Calculated properties

| crystal | symmetry | case | method | remark | result | experiment |
|---|---|---|---|---|---|---|
| AgCuZnSiTe4 | I-4 | - | AM05 | - | elastic constant C44 25.02 GPa; Poisson's ratio ν_H in the Hill approximation 0.332; longitudinal sound speed in the polycrystalline material 3.649 km/s; isotropic aggregate V_S 1.832 km/s; elastic Debye temperature θ_D 200.4 K | - |
| Mo4Ru5Al | P4/mmm | - | PET-OMat-S (machine-learned potential) | - | compression modulus 252 GPa | - |
| magnesium selenide | P63/mmc | - | LDA (VWN) | - | calculated direct gap E_g,dir 1.759 eV | MgSe (zinc blende, F-43m): band gap 4.05 eV (300 K) |
| 2H-WS2 | P63/mmc | - | r2SCAN+rVV10 | - | effective mass of electrons 0.53 mₑ | - |
| Mg4SnS2Se3 | R-3m | - | r2SCAN | - | atomic volume 20.6 Å3/atom | - |
| Fe5PtPd4 | Cmmm | - | SCAN+rVV10 | - | density of states N(E) averaged over approximately E_F ± 0.2 eV 0.565 states/eV per atom; degree of spin polarisation around E_F -53.30 %; maximum site-projected spin moment 3.192 μB | - |
| EuIn2 | Imma | on the lattice of EuCd2 | PBEsol | - | mean NN distance 3.054 Å; average nearest-neighbor distance at the 3-coordinate In site 2.900 Å | - |
| Sc4RuCu2Zn | R-3m | on the lattice of Sc4RuPd2Zn | HSE06 | - | density of states N(E) averaged over approximately E_F ± 0.2 eV 0.523 states/eV per atom | - |
| MgCd2SSe2 | Cm | - | SCAN | - | effective mass of electrons 0.16 mₑ | - |
| V5S2 | I4/mmm | - | LDA | doubtful: it includes the strain energy of another functional's geometry | enthalpy of formation -0.66 eV atom⁻¹ | - |
| ScAlPAs | Cm | - | PET-OMat-S+D3(BJ) (machine-learned potential) | without LO-TO splitting | maximum zone-center phonon frequency (no LO-TO splitting) 438 1/cm | - |
| Hf2Ir2Co2InSn | P-4m2 | - | PBEsol | - | atomic volume 16.2 Å3/atom | - |
| Rh3AgCu2Al2 | Pmmm | - | r2SCAN | - | density of states N(E) averaged over approximately E_F ± 0.2 eV 0.376 states/eV per atom; modulus of rigidity (Hill average) 77.96 GPa; aggregate Young's modulus Y (VRH) 205.4 GPa; Poisson's ratio ν_H in the Hill approximation 0.317; longitudinal sound speed in the polycrystalline material 5.603 km/s; isotropic aggregate V_S 2.899 km/s | - |
| BaNiPb2 | Cmcm | - | PET-MAD-S 1.6 (machine-learned potential) | - | atomic volume 28.3 Å3/atom | - |
| sulfur dioxide | P42/mbc | - | M11 | - | calculated band-gap energy 11.48 eV | - |
| Sr2Pt | R-3m | - | PBEsol+SOC | - | density of states N(E) averaged over approximately E_F ± 0.2 eV 0.390 states/eV per atom | - |